First-principles data

* Cu2CdSiSe2Te2 (Fmm2): r2SCAN cell volume per atom 25.1 Å³/atom
* Ti3Pt4 (I4/mmm), under uniaxial strain of +0.8% in the [100] direction: BEEF-vdW cell volume per atom 16.3 Å³/atom
* Mg2Cd2S3Se (P3m1): PBEsol cell volume per atom 24.5 Å³/atom
* CsMgP (P4/nmm): LDA cell volume per atom 27.1 Å³/atom
* ordered Hf0.5Zr0.5O2 (P-4m2), SL with (m, n) = (1, 1): r2SCAN cell volume per atom 11.2 Å³/atom
* Zr2Al (P-62m): PBEsol cell volume per atom 20.5 Å³/atom
* Rb2PdF2Cl2 (Pmm2): PBEsol cell volume per atom 25.3 Å³/atom
* InGaP2 (Cm): PET-OMat-S+D3(BJ) (machine-learned potential) cell volume per atom 22.8 Å³/atom
* Ru3Ni3Ge2Si (P-62m): SG4 cell volume per atom 12.3 Å³/atom
* SnSi2O6 (C2): r2SCAN+D3(BJ)-ATM cell volume per atom 13.7 Å³/atom
* AlP3 (R-3m): optPBE-vdW cell volume per atom 17.6 Å³/atom
* WCu5 (C2/m): PBEsol cell volume per atom 12.2 Å³/atom
* BaCuO2 (Cmcm): r2SCAN+rVV10 cell volume per atom 16.2 Å³/atom
* MgAl2Te4 (R-3m): PET-MAD-S 1.6+D3(BJ) (machine-learned potential) cell volume per atom 30.5 Å³/atom
* TiCo2ZnGe2 (P-3m1): r2SCAN cell volume per atom 13.3 Å³/atom
* TiMo (Fd-3m): LAK cell volume per atom 16.7 Å³/atom